DFT results

Compound	Symmetry	System	Method	Result
Y2Mn2Co15	R-3m	-	phonons alone in PBEsol, with the spins held in order, at 300 K	phonon-limited resistivity at 300 K 26.04 μΩ cm; phonon-limited mean free path of electrons at 300 K 12.3 nm
Rh4Be3Al intermetallic	Im-3m, no. 229	spin-orbit: if heavy	phonons alone in r2SCAN, at 300 K	phonon-limited resistivity at 300 K 4.14 μΩ cm; mean free path of electrons at 300 K in r2SCAN, with any correction for spin-orbit coupling 20.2 nm
tantalum niobium nitride (TaNbN2)	P-6m2, no. 187	spin-orbit: if heavy	the Boltzmann equation for a metal (on r2SCAN's electron-phonon coupling, with PBEsol's spin-orbit correction)	phonon-limited resistivity at 300 K 46.59 μΩ cm; phonon-limited resistivity at 300 K along the best direction in r2SCAN, with any correction for spin-orbit coupling 32.56 μΩ cm; ratio of the highest to the lowest resistivity by direction in r2SCAN, with any correction for spin-orbit coupling 10.39; mean free path of electrons at 300 K in r2SCAN, with any correction for spin-orbit coupling 23.1 nm; Drude lifetime of the electrons at 300 K in r2SCAN, with any correction for spin-orbit coupling 38.2 fs; resistivity at 300 K of a square wire 8 nm wide in r2SCAN, with any correction for spin-orbit coupling 71.3 μΩ cm
In3AsTe2	P-3m1, no. 164	spin-orbit: if heavy	the Boltzmann equation for a metal (on r2SCAN's electron-phonon coupling, with PBEsol's spin-orbit correction)	phonon-limited resistivity at 300 K 15.68 μΩ cm; phonon-limited resistivity at 300 K along the best direction in r2SCAN, with any correction for spin-orbit coupling 15.66 μΩ cm; ratio of the highest to the lowest resistivity by direction in r2SCAN, with any correction for spin-orbit coupling 1.00; mean free path of electrons at 300 K in r2SCAN, with any correction for spin-orbit coupling 10.7 nm; Drude lifetime of the electrons at 300 K in r2SCAN, with any correction for spin-orbit coupling 8.6 fs; resistivity at 300 K of a square wire 8 nm wide in r2SCAN, with any correction for spin-orbit coupling 36.7 μΩ cm
YMnCo4 intermetallic	P63mc, no. 186	-	phonons alone in PBEsol, with the spins held in order, at 300 K	phonon-limited resistivity at 300 K 56.76 μΩ cm; phonon-limited mean free path of electrons at 300 K 4.2 nm
Mg3B5C	P-6m2	spin-orbit: if heavy	phonons alone in r2SCAN, at 300 K	phonon-limited resistivity at 300 K 6.62 μΩ cm; mean free path of electrons at 300 K in r2SCAN, with any correction for spin-orbit coupling 22.8 nm
MnCo2As	Fm-3m	-	phonons alone in PBEsol, with the spins held in order, at 300 K	phonon-limited resistivity at 300 K 12.01 μΩ cm
scandium aluminum boride (ScAl2B6)	P6/mmm, no. 191	spin-orbit: if heavy	phonons alone in r2SCAN, at 300 K	phonon-limited resistivity at 300 K 7.28 μΩ cm; mean free path of electrons at 300 K in r2SCAN, with any correction for spin-orbit coupling 20.4 nm
Mg2Cu2Be15 intermetallic	R-3m, no. 166	spin-orbit: if heavy	phonons alone in r2SCAN, at 300 K	phonon-limited resistivity at 300 K 23.82 μΩ cm; mean free path of electrons at 300 K in r2SCAN, with any correction for spin-orbit coupling 6.4 nm
lithium platinum germanide (Li2PtGe)	F-43m, no. 216	spin-orbit: if heavy	the Boltzmann equation for a metal (on r2SCAN's electron-phonon coupling, with PBEsol's spin-orbit correction)	phonon-limited resistivity at 300 K 12.99 μΩ cm; phonon-limited resistivity at 300 K along the best direction in r2SCAN, with any correction for spin-orbit coupling 12.99 μΩ cm; ratio of the highest to the lowest resistivity by direction in r2SCAN, with any correction for spin-orbit coupling 1.00; mean free path of electrons at 300 K in r2SCAN, with any correction for spin-orbit coupling 7.1 nm; Drude lifetime of the electrons at 300 K in r2SCAN, with any correction for spin-orbit coupling 7.1 fs; resistivity at 300 K of a square wire 8 nm wide in r2SCAN, with any correction for spin-orbit coupling 23.9 μΩ cm
MgMnPd	P4/nmm	-	phonons alone in PBEsol, with the spins held in order, at 300 K	phonon-limited resistivity at 300 K 14.78 μΩ cm; phonon-limited mean free path of electrons at 300 K 10.3 nm
D03 FeCo3	-	-	phonons alone in PBEsol, with the spins held in order, at 300 K	phonon-limited resistivity at 300 K 3.66 μΩ cm; phonon-limited mean free path of electrons at 300 K 39.1 nm